Crystal  Case  Method  Nearest Cu neighbor distance of the Zr solute [Å]  Nearest Al neighbor distance of the Zr solute [Å]  Site volume of the Zr solute from Voronoi tessellation [Å³]
theta-phase CuAl₂, (112)[1-10] symmetric tilt GB, Zr on Cu site  solute at its minimum-energy site, area per solute 0.83 nm²  DFT (r2SCAN)  2.62  2.70  16.4